Simulation summary

Compound, Space group, Theory, Result
laurionite-type BaOHCl, -, r2SCAN shifted to the HSE06 gap, zero-frequency electronic refractive index 1.75; high-frequency dielectric constant 3.07; refractive index at 589 nm 1.77; static electronic birefringence 0.010; birefringence at a wavelength of 589 nm 0.011; Abbe number (νd) 51
triclinic PtC10N2H8Cl4, P-1, r2SCAN+rVV10 shifted to the HSE06 gap, zero-frequency electronic refractive index 1.85; high-frequency dielectric constant 3.44; refractive index at 589 nm 1.91; static electronic birefringence 0.384; birefringence at a wavelength of 589 nm 0.438; Abbe number (νd) 19
triclinic C18H4Cl4N4S4, P-1, r2SCAN+rVV10 shifted to the HSE06 gap, zero-frequency electronic refractive index 2.31; high-frequency dielectric constant 5.32; static electronic birefringence 1.393; birefringence at a wavelength of 589 nm 3.684; direct absorption edge (α = 1 μm⁻¹) 1.97 eV; calculated absorption onset relative to the band gap 0.14 eV
triclinic C20H24CdCl2N4O10, P-1, r2SCAN+rVV10 shifted to the HSE06 gap, zero-frequency electronic refractive index 1.82; high-frequency dielectric constant 3.31; refractive index at 589 nm 1.94; static electronic birefringence 0.527; birefringence at a wavelength of 589 nm 0.776; direct absorption edge (α = 1 μm⁻¹) 2.79 eV
orthorhombic CaN2H20B4, Aea2, r2SCAN+rVV10 shifted to the HSE06 gap, zero-frequency electronic refractive index 1.61; high-frequency dielectric constant 2.61; refractive index at 589 nm 1.63; static electronic birefringence 0.028; birefringence at a wavelength of 589 nm 0.030; Abbe number (νd) 50
orthorhombic TaPaMn2O8, Imm2, r2SCAN+U shifted to the HSE06 gap, zero-frequency electronic refractive index 2.45; high-frequency dielectric constant 6.02; refractive index at 589 nm 2.90; static electronic birefringence 0.224; birefringence at a wavelength of 589 nm 1.025; direct absorption edge (α = 1 μm⁻¹) 1.91 eV
trigonal IrNaCsCl6, P312, r2SCAN+rVV10 shifted to the HSE06 gap, zero-frequency electronic refractive index 1.84; high-frequency dielectric constant 3.37; refractive index at 589 nm 1.80; static electronic birefringence 0.105; birefringence at a wavelength of 589 nm 0.157; direct absorption edge (α = 1 μm⁻¹) 1.48 eV
monoclinic C12H7N3OS, Cc, r2SCAN+rVV10 shifted to the HSE06 gap, zero-frequency electronic refractive index 1.85; high-frequency dielectric constant 3.42; refractive index at 589 nm 1.92; static electronic birefringence 0.241; birefringence at a wavelength of 589 nm 0.274; Abbe number (νd) 16
monoclinic Mg5CuCl12, C2/m, r2SCAN+rVV10 shifted to the HSE06 gap, zero-frequency electronic refractive index 1.71; high-frequency dielectric constant 2.91; refractive index at 589 nm 1.73; static electronic birefringence 0.072; birefringence at a wavelength of 589 nm 0.088; Abbe number (νd) 31
triclinic Tm2Te5O13, P-1, r2SCAN+rVV10 shifted to the HSE06 gap, zero-frequency electronic refractive index 2.09; high-frequency dielectric constant 4.37; refractive index at 589 nm 2.15; static electronic birefringence 0.058; birefringence at a wavelength of 589 nm 0.066; Abbe number (νd) 25
CaHf4N6, Cmcm, r2SCAN shifted to the HSE06 gap, zero-frequency electronic refractive index 2.81; high-frequency dielectric constant 7.88; refractive index at 589 nm 3.12; static electronic birefringence 0.219; birefringence at a wavelength of 589 nm 0.432; direct absorption edge (α = 1 μm⁻¹) 1.70 eV
n = 3 Ruddlesden-Popper Mn3Ca4O10, -, r2SCAN+U shifted to the HSE06 gap, zero-frequency electronic refractive index 2.41; high-frequency dielectric constant 5.80; refractive index at 589 nm 2.63; static electronic birefringence 0.028; birefringence at a wavelength of 589 nm 0.089; direct absorption edge (α = 1 μm⁻¹) 2.72 eV